Relaxed structures from a DFT study of interstitial Na at the C core of the 90° Shockley partial in SiC (F-43m)

They can include metastable forms and reference structures, such as a clean host or a free molecule. Learned potentials proposed many of the starting structures, and made any amorphous part.

The defect in the dipole's cell (C288NaSi288, net moment 1 μB), relaxed in r2SCAN:
577
Lattice="15.0888 -15.1411 0.0158 16.9147 15.1411 -0.0209 0 0 12.3218" pbc="T T T"
C 8.447 -7.878 0.013
C 13.826 -7.885 0.006
C 19.143 -7.867 0.005
Si 15.609 -7.258 0.007
Si 20.914 -7.249 0.004
C 15.635 -5.37 0.01
C 20.934 -5.377 0.01
Si 22.71 -4.774 0.021
Si 6.604 -4.695 0.009
Si 17.418 -4.745 0.009
C 17.495 -2.86 0.014
C 22.766 -2.883 0.024
C 27.883 -2.93 0.008
C 6.529 -2.804 0.004
C 12.184 -2.826 0.003
Si 19.275 -2.251 0.011
Si 2.888 -2.196 0.008
Si 14.017 -2.201 0.008
C 19.383 -0.357 0.032
C 2.634 -0.308 0.03
C 14.266 -0.318 0.01
Si 21.114 0.245 0.034
Si 0.833 0.321 0.001
Si 16.056 0.318 0.003
Si 6.057 0.363 0.015
C 16.267 2.206 0.006
C 21.632 2.152 0.005
C 27.296 2.155 -0.001
C 11.07 2.347 -0.005
Si 18.067 2.838 0.005
Si 12.822 2.898 0.003
C 18.153 4.73 0.005
C 23.551 4.706 0.023
C 12.87 4.763 0.007
Si 25.368 5.341 -0.002
Si 14.632 5.375 0.005
Si 19.948 5.355 0.007
C 9.347 7.248 -0.003
C 14.644 7.252 0.004
C 19.97 7.253 0.001
Si 11.113 7.854 0.017
Si 16.407 7.885 -0.002
Si 21.758 7.888 0.003
C 11.096 9.717 0.041
C 16.375 9.772 -0.008
C 21.736 9.789 -0.007
Si 12.847 10.346 0.003
Si 18.138 10.408 -0.011
Si 14.506 12.902 -0.017
Si 24.555 -2.317 0.14
Si 10.906 0.502 0.141
Si 23.566 2.822 0.077
C 25.118 -0.483 0.555
Si 8.81 0.508 1.168
C 26.628 -0.497 1.303
C 9.408 -2.733 1.45
C 13.074 -12.935 1.544
Si 14.832 -12.293 1.548
C 14.749 -10.405 1.547
C 20.038 -10.364 1.531
Si 11.141 -9.804 1.548
Si 16.516 -9.77 1.547
C 11.133 -7.888 1.545
C 16.496 -7.884 1.547
C 21.783 -7.878 1.541
Si 12.933 -7.255 1.548
Si 18.267 -7.25 1.546
C 12.962 -5.355 1.55
C 18.292 -5.369 1.547
C 7.552 -5.298 1.545
Si 20.068 -4.754 1.549
Si 9.368 -4.662 1.508
C 20.139 -2.869 1.545
Si 26.988 -2.335 1.545
Si 11.33 -2.153 1.53
C 22.119 -0.369 1.491
Si 30.224 0.312 1.518
C 3.27 2.23 1.532
C 13.641 2.217 1.546
C 8.449 2.323 1.468
Si 26.29 2.726 1.541
Si 15.418 2.847 1.549
Si 4.99 2.907 1.516
Si 10.2 2.949 1.527
C 15.496 4.734 1.545
C 26.251 4.665 1.532
C 10.223 4.798 1.54
Si 6.704 5.407 1.51
Si 11.993 5.381 1.545
Si 17.275 5.367 1.544
C 17.296 7.257 1.54
C 22.669 7.255 1.547
Si 13.757 7.868 1.546
Si 19.075 7.891 1.54
C 13.73 9.742 1.546
C 19.05 9.786 1.533
Si 15.478 10.39 1.534
Si 20.828 10.431 1.532
C 15.397 12.274 1.523
Si 17.132 12.928 1.522
C 16.925 14.82 1.522
Si 23.553 -7.287 1.55
Si 7.548 -7.23 1.557
C 23.55 -5.438 1.558
Si 25.303 -4.834 1.616
Si 14.764 -4.734 1.551
C 3.836 -2.814 1.553
C 14.856 -2.842 1.558
Si 21.917 -2.272 1.553
Si 16.663 -2.211 1.558
Si 5.618 -2.144 1.567
C 5.348 -0.256 1.613
C 11.742 -0.302 1.593
C 16.849 -0.321 1.567
Si 3.495 0.344 1.562
Si 13.482 0.326 1.567
Si 18.633 0.315 1.575
C 24.386 2.111 1.646
C 18.931 2.2 1.552
Si 20.772 2.819 1.557
C 20.841 4.718 1.551
Si 22.649 5.338 1.573
C 11.996 7.243 1.554
C 25.278 -2.988 1.697
Si 23.938 0.225 1.876
C 9.086 -0.277 2.893
Si 27.435 0.262 2.943
Si 8.599 -2.104 3.022
C 29.309 -0.338 3.001
Si 21.325 0.272 3.044
Si 7.582 2.952 3.017
C 7.585 4.806 3.045
Si 14.486 12.913 3.048
C 15.73 -12.926 3.087
Si 17.477 -12.284 3.091
C 12.06 -10.422 3.084
C 17.404 -10.4 3.087
Si 13.844 -9.782 3.085
Si 19.158 -9.757 3.082
C 8.445 -7.886 3.093
C 13.828 -7.887 3.086
C 19.138 -7.885 3.085
Si 15.613 -7.256 3.087
Si 20.902 -7.27 3.083
Si 10.24 -7.232 3.082
C 15.645 -5.366 3.088
C 20.908 -5.413 3.088
C 10.256 -5.305 3.071
Si 22.675 -4.843 3.092
Si 12.078 -4.706 3.089
Si 17.431 -4.736 3.088
Si 6.656 -4.638 3.092
C 22.677 -3.015 3.087
C 27.869 -2.909 3.09
C 12.154 -2.807 3.101
C 17.526 -2.848 3.089
C 6.651 -2.67 3.091
Si 2.882 -2.198 3.087
Si 14.006 -2.193 3.101
Si 19.317 -2.224 3.089
C 2.644 -0.307 3.087
C 14.259 -0.309 3.13
C 19.519 -0.333 3.078
Si 0.849 0.323 3.071
Si 10.854 0.347 3.094
Si 16.053 0.324 3.117
C 11.012 2.238 3.063
C 16.269 2.212 3.092
C 21.65 2.16 3.107
C 27.259 2.162 3.053
C 5.828 2.355 3.068
Si 18.07 2.847 3.093
Si 29.049 2.819 3.054
Si 12.786 2.854 3.08
C 12.849 4.734 3.084
C 18.156 4.739 3.086
C 23.547 4.682 3.123
Si 25.357 5.327 3.082
Si 9.347 5.404 3.075
Si 14.621 5.361 3.085
Si 19.953 5.363 3.091
C 14.637 7.24 3.084
C 9.345 7.257 3.083
C 19.98 7.267 3.081
Si 11.115 7.848 3.098
Si 16.403 7.88 3.08
Si 21.774 7.908 3.084
C 11.102 9.7 3.12
C 16.373 9.766 3.074
C 21.768 9.829 3.073
Si 12.841 10.353 3.087
Si 18.136 10.404 3.071
C 18.044 12.293 3.062
Si 6.022 0.505 3.215
Si 23.531 2.758 3.183
Si 24.365 -2.356 3.25
C 23.851 -0.516 3.708
Si 8.109 0.514 4.253
C 22.308 -0.499 4.414
C 26.763 -0.383 4.513
C 13.053 -12.939 4.615
Si 14.822 -12.3 4.623
C 14.744 -10.409 4.626
C 20.037 -10.36 4.632
Si 11.157 -9.782 4.625
Si 16.513 -9.772 4.627
C 11.145 -7.874 4.621
C 16.495 -7.886 4.627
C 21.784 -7.875 4.624
Si 18.265 -7.252 4.625
Si 23.553 -7.278 4.639
Si 7.547 -7.233 4.634
Si 12.94 -7.249 4.625
C 12.972 -5.353 4.623
C 18.291 -5.373 4.628
C 23.551 -5.423 4.645
C 7.552 -5.303 4.631
Si 20.066 -4.763 4.629
Si 9.365 -4.665 4.623
Si 14.775 -4.73 4.628
C 20.138 -2.888 4.629
C 3.819 -2.833 4.621
C 14.879 -2.842 4.63
C 9.399 -2.737 4.62
Si 21.914 -2.327 4.617
Si 26.976 -2.277 4.614
Si 16.691 -2.205 4.632
Si 5.584 -2.145 4.627
C 16.919 -0.318 4.635
Si 3.435 0.337 4.645
Si 18.726 0.316 4.626
Si 30.177 0.307 4.561
C 3.264 2.23 4.621
C 13.627 2.222 4.628
C 18.941 2.207 4.629
C 8.44 2.324 4.552
Si 15.413 2.849 4.628
Si 20.771 2.82 4.634
Si 26.35 2.805 4.625
Si 4.986 2.913 4.62
Si 10.194 2.905 4.601
C 15.492 4.735 4.626
C 20.84 4.721 4.631
C 26.286 4.71 4.615
C 10.218 4.771 4.611
Si 22.648 5.342 4.647
Si 6.705 5.405 4.596
Si 11.987 5.37 4.626
Si 17.273 5.367 4.626
C 11.995 7.233 4.634
C 17.294 7.255 4.621
C 22.667 7.259 4.627
Si 13.756 7.863 4.624
Si 19.074 7.886 4.621
C 13.73 9.736 4.619
C 19.046 9.779 4.612
Si 15.475 10.393 4.61
Si 20.823 10.421 4.612
C 15.389 12.283 4.593
Si 17.128 12.93 4.596
C 16.912 14.823 4.579
Si 25.312 -4.828 4.674
C 25.291 -2.977 4.718
Si 11.285 -2.155 4.655
C 5.175 -0.283 4.681
C 11.554 -0.269 4.701
Si 13.409 0.341 4.659
C 24.566 2.14 4.722
Si 25.016 0.254 4.917
C 7.83 -0.283 5.961
C 27.867 -2.923 6.148
Si 8.321 -2.137 6.094
C 19.626 -0.336 6.118
C 29.386 -0.342 6.112
Si 21.515 0.261 6.078
Si 27.591 0.257 6.053
C 21.691 2.159 6.145
C 5.88 2.259 6.145
Si 29.057 2.828 6.145
Si 7.591 2.939 6.104
C 7.583 4.795 6.13
C 18.047 12.296 6.14
Si 14.49 12.904 6.131
C 15.723 -12.926 6.165
Si 17.47 -12.282 6.17
C 12.063 -10.415 6.166
C 17.404 -10.395 6.168
Si 13.846 -9.778 6.168
Si 19.156 -9.738 6.164
C 8.447 -7.883 6.174
C 13.829 -7.883 6.167
C 19.144 -7.865 6.166
Si 15.614 -7.253 6.168
Si 10.245 -7.241 6.162
Si 20.913 -7.248 6.165
C 15.647 -5.362 6.17
C 20.934 -5.375 6.172
C 10.272 -5.329 6.15
Si 22.708 -4.777 6.187
Si 6.605 -4.695 6.17
Si 12.09 -4.716 6.163
Si 17.436 -4.732 6.17
C 22.763 -2.893 6.188
C 6.53 -2.804 6.166
C 12.188 -2.825 6.163
C 17.538 -2.844 6.17
Si 2.888 -2.195 6.168
Si 14.024 -2.198 6.168
Si 19.34 -2.219 6.166
C 2.634 -0.308 6.189
C 14.273 -0.314 6.168
Si 0.834 0.322 6.157
Si 16.069 0.323 6.159
Si 6.058 0.363 6.177
C 16.27 2.212 6.166
C 27.282 2.154 6.15
C 11.068 2.349 6.157
Si 18.074 2.844 6.166
Si 23.551 2.758 6.213
Si 12.819 2.901 6.166
C 18.153 4.734 6.166
C 23.554 4.684 6.18
C 12.868 4.765 6.169
Si 25.358 5.33 6.16
Si 9.348 5.393 6.151
Si 14.631 5.377 6.167
Si 19.951 5.354 6.17
C 9.345 7.248 6.161
C 14.643 7.253 6.165
C 19.971 7.252 6.164
Si 11.113 7.848 6.175
Si 16.407 7.886 6.16
Si 21.759 7.887 6.165
C 11.096 9.705 6.194
C 16.375 9.772 6.152
C 21.737 9.788 6.155
Si 12.841 10.349 6.155
Si 18.138 10.408 6.15
Si 24.543 -2.327 6.311
Si 10.902 0.504 6.304
C 25.084 -0.501 6.689
Si 8.809 0.51 7.331
C 26.628 -0.504 7.441
C 9.409 -2.733 7.61
C 8.448 2.323 7.63
C 13.07 -12.936 7.696
Si 14.829 -12.294 7.705
C 14.749 -10.405 7.707
C 20.038 -10.363 7.692
Si 11.14 -9.805 7.708
Si 16.516 -9.769 7.708
C 11.135 -7.887 7.705
C 16.499 -7.882 7.708
C 21.782 -7.875 7.702
Si 12.934 -7.254 7.708
Si 23.551 -7.282 7.716
Si 7.549 -7.231 7.716
Si 18.27 -7.246 7.708
C 12.966 -5.353 7.709
C 18.298 -5.365 7.71
C 23.548 -5.432 7.726
C 7.553 -5.299 7.706
Si 9.369 -4.661 7.668
Si 14.771 -4.73 7.709
Si 20.076 -4.744 7.714
C 20.159 -2.861 7.713
C 3.835 -2.814 7.713
C 14.869 -2.838 7.712
Si 21.942 -2.253 7.729
Si 26.984 -2.34 7.692
Si 11.331 -2.152 7.689
Si 16.685 -2.205 7.705
Si 5.618 -2.143 7.728
C 22.191 -0.371 7.682
C 16.904 -0.319 7.688
Si 3.495 0.345 7.722
Si 13.483 0.328 7.722
Si 18.728 0.311 7.662
Si 30.212 0.311 7.65
C 3.27 2.23 7.692
C 13.642 2.219 7.706
C 18.956 2.199 7.696
Si 26.281 2.723 7.698
Si 15.419 2.85 7.707
Si 20.798 2.8 7.705
Si 4.99 2.908 7.677
Si 10.199 2.95 7.689
C 15.496 4.736 7.706
C 20.85 4.707 7.707
C 26.255 4.665 7.694
C 10.222 4.799 7.702
Si 22.658 5.327 7.722
Si 6.703 5.409 7.671
Si 11.992 5.382 7.707
Si 17.276 5.367 7.706
C 11.996 7.243 7.715
C 17.296 7.258 7.702
C 22.671 7.251 7.707
Si 13.755 7.869 7.705
Si 19.076 7.89 7.7
C 13.728 9.744 7.699
C 19.049 9.786 7.694
Si 15.476 10.391 7.69
Si 20.828 10.431 7.693
C 15.393 12.276 7.671
Si 17.129 12.928 7.676
C 16.918 14.82 7.667
Si 25.308 -4.846 7.769
C 25.292 -3.021 7.836
C 5.348 -0.256 7.774
C 11.743 -0.301 7.751
C 24.399 2.117 7.785
Si 23.998 0.233 7.981
C 9.086 -0.277 9.054
C 29.343 -0.34 9.146
Si 27.482 0.25 9.08
C 15.728 -12.926 9.245
C 12.062 -10.424 9.245
C 17.405 -10.399 9.247
Si 13.845 -9.783 9.246
Si 19.159 -9.755 9.243
C 13.828 -7.888 9.246
C 19.141 -7.881 9.246
Si 15.612 -7.257 9.247
Si 20.906 -7.26 9.245
Si 10.242 -7.231 9.242
C 15.643 -5.368 9.248
C 10.257 -5.304 9.231
Si 12.079 -4.705 9.248
Si 17.428 -4.738 9.249
C 17.519 -2.852 9.247
C 27.88 -2.915 9.24
Si 2.88 -2.198 9.246
Si 19.309 -2.225 9.248
Si 8.6 -2.104 9.182
C 2.64 -0.307 9.244
C 19.484 -0.334 9.211
Si 0.843 0.323 9.224
Si 16.072 0.32 9.246
Si 21.315 0.266 9.206
C 11.012 2.238 9.223
C 16.276 2.208 9.243
C 27.264 2.153 9.21
C 5.827 2.355 9.229
Si 18.079 2.837 9.239
Si 29.053 2.815 9.212
Si 12.787 2.854 9.241
Si 7.581 2.953 9.178
C 12.848 4.735 9.246
C 18.16 4.732 9.243
C 7.585 4.808 9.206
Si 25.362 5.33 9.24
Si 9.347 5.406 9.237
Si 14.621 5.361 9.245
Si 19.957 5.356 9.244
C 14.636 7.242 9.244
C 9.345 7.259 9.245
C 19.981 7.263 9.24
Si 16.402 7.88 9.241
Si 21.774 7.905 9.241
C 16.371 9.768 9.233
C 21.768 9.828 9.233
Si 12.844 10.351 9.243
Si 18.134 10.405 9.231
C 18.041 12.294 9.219
Si 14.495 12.911 9.201
Si 17.476 -12.284 9.251
C 8.447 -7.884 9.253
C 20.916 -5.399 9.254
Si 22.684 -4.804 9.262
Si 6.656 -4.638 9.252
C 22.706 -2.959 9.274
C 12.156 -2.807 9.258
C 6.651 -2.67 9.251
Si 14.011 -2.194 9.253
C 14.271 -0.31 9.274
Si 10.856 0.347 9.254
C 21.667 2.155 9.275
Si 23.555 2.755 9.323
C 23.554 4.682 9.283
Si 11.116 7.849 9.261
C 11.105 9.699 9.282
Si 24.436 -2.314 9.381
Si 6.021 0.505 9.376
C 24.339 -0.503 9.602
Si 8.108 0.514 10.413
C 26.986 -0.415 10.717
Si 30.189 0.304 10.724
C 8.44 2.324 10.712
C 16.918 14.823 10.74
C 13.055 -12.943 10.777
Si 14.823 -12.302 10.784
C 14.743 -10.412 10.787
C 20.037 -10.359 10.792
Si 11.166 -9.775 10.786
Si 16.512 -9.775 10.788
C 11.147 -7.871 10.782
C 16.49 -7.891 10.788
C 21.787 -7.871 10.785
Si 18.259 -7.259 10.787
Si 23.555 -7.27 10.799
Si 7.547 -7.232 10.793
Si 12.94 -7.248 10.785
C 12.969 -5.354 10.784
C 18.276 -5.387 10.791
C 23.558 -5.413 10.806
C 7.552 -5.302 10.791
Si 20.046 -4.777 10.792
Si 25.319 -4.815 10.836
Si 9.365 -4.664 10.783
Si 14.769 -4.733 10.787
C 20.093 -2.922 10.801
C 3.817 -2.833 10.781
C 14.867 -2.846 10.788
C 9.4 -2.736 10.78
Si 21.861 -2.323 10.797
Si 27.026 -2.302 10.785
Si 11.288 -2.155 10.814
Si 16.673 -2.212 10.785
Si 5.582 -2.145 10.787
C 21.685 -0.533 10.773
C 5.173 -0.283 10.841
C 16.884 -0.326 10.784
Si 3.431 0.336 10.804
Si 13.418 0.338 10.812
Si 18.667 0.307 10.761
C 3.263 2.23 10.781
C 13.63 2.219 10.786
C 18.934 2.195 10.787
Si 15.417 2.843 10.783
Si 20.762 2.817 10.79
Si 26.376 2.827 10.786
Si 4.986 2.914 10.781
Si 10.195 2.905 10.761
C 15.494 4.731 10.785
C 20.839 4.719 10.79
C 26.298 4.723 10.777
C 10.219 4.771 10.771
Si 22.645 5.344 10.796
Si 6.706 5.408 10.756
Si 11.987 5.371 10.788
Si 17.276 5.362 10.783
C 11.994 7.236 10.798
C 17.295 7.253 10.78
C 22.667 7.259 10.787
Si 13.756 7.864 10.786
Si 19.074 7.885 10.779
C 13.73 9.738 10.782
C 19.045 9.778 10.771
Si 15.475 10.393 10.771
Si 20.822 10.421 10.771
C 15.391 12.283 10.755
Si 17.13 12.93 10.757
C 25.32 -2.963 10.882
C 11.561 -0.27 10.858
Si 25.32 0.232 10.9
C 24.612 2.158 10.876
Na 23.281 0.446 11.7
C 7.83 -0.283 12.121
C 15.722 -12.927 12.328
Si 17.469 -12.284 12.332
C 12.067 -10.414 12.328
C 17.404 -10.397 12.329
Si 13.848 -9.778 12.33
Si 19.156 -9.74 12.325
Si 10.247 -7.239 12.323
C 10.271 -5.329 12.311
Si 12.088 -4.717 12.324
Si 8.321 -2.137 12.254
C 29.436 -0.343 12.302
Si 27.666 0.263 12.272
C 5.879 2.259 12.305
Si 29.068 2.832 12.311
Si 7.591 2.939 12.264
C 7.584 4.795 12.29
Si 9.349 5.393 12.31
C 18.046 12.297 12.303
